r2SCAN gives a VNi2 contact to diamond (111) an interface energy of 3.14 J/m².
r2SCAN predicts that a Sc5Si3 contact to InP (100) has an interface energy of -0.42 J/m².
r2SCAN predicts that a TaV2 contact to SiGe (110) has an interface energy of 0.35 J/m².
r2SCAN predicts that an AuIn2 contact to AlGaAs2 (001) has an interface energy of 0.73 J/m².
r2SCAN predicts that a TaCr2 contact to ZnTe (001) has an interface energy of 1.27 J/m².
r2SCAN gives TaAl3 on β-Ga2O3(001) an interface energy of -1.92 J/m².
r2SCAN gives a TiGa3 contact to GaN (000-1) an interface energy of 0.59 J/m².
r2SCAN predicts that Y3Si5 on Si(110), with segregated Hf has an interface energy of 0.53 J/m².
r2SCAN gives a Ta2C contact to Si (111) an interface energy of 1.25 J/m².
r2SCAN predicts that a V3Sn contact to 3C-SiC (100) has an interface energy of 2.03 J/m².
r2SCAN gives TiGa3 on 4H-SiC(000-1) an interface energy of 1.50 J/m².
r2SCAN predicts that a TiSi contact to Si (111), with interfacial S has an interface energy of 1.01 J/m².
r2SCAN gives an YIr2 contact to α-Ga2O3 (11-20) an interface energy of -1.40 J/m².
r2SCAN gives a Sb contact to H-terminated diamond (111) an interface energy of -0.85 J/m².
r2SCAN predicts that a NiB contact to AlN (10-10) has an interface energy of 1.85 J/m².
r2SCAN gives an Au3Cu contact to 6H-SiC (000-1) an interface energy of 1.26 J/m².
r2SCAN predicts that Ni3Ge on BeTe(110) has an interface energy of 1.52 J/m².
r2SCAN gives a NbRh contact to BAs (001) an interface energy of 0.93 J/m².
r2SCAN predicts that a Sc2Pt contact to AlN (000-1) has an interface energy of 1.25 J/m².
r2SCAN predicts that Nb on AlN(000-1) has an interface energy of 1.93 J/m².
r2SCAN predicts that an YIr2 contact to H-terminated diamond (100) has an interface energy of 1.96 J/m².
r2SCAN gives Pb on AlGaN2(0001) an interface energy of 1.41 J/m².
r2SCAN gives an Y3Si5 contact to Si (111) an interface energy of 0.24 J/m².
r2SCAN predicts that a ScNi2Ga contact to α-Ga2O3 (0001) has an interface energy of -1.68 J/m².
r2SCAN gives a Ru2Si contact to GaSb (110) an interface energy of 1.01 J/m².
r2SCAN predicts that V3Pd on diamond(111) has an interface energy of 3.17 J/m².
r2SCAN gives a Ta2Si contact to 6H-SiC (000-1) an interface energy of 2.12 J/m².
r2SCAN gives a V contact to GaN (10-10) an interface energy of -0.01 J/m².
r2SCAN gives Pt3Te4 on ZnO(000-1) an interface energy of 1.28 J/m².
r2SCAN predicts that a Cr3Si contact to InAlP2 (001) has an interface energy of 1.66 J/m².
r2SCAN gives ScAu on ZnO(10-10) an interface energy of -3.35 J/m².
r2SCAN predicts that a Cu2Sb contact to Ga2AsSb (110) has an interface energy of 0.53 J/m².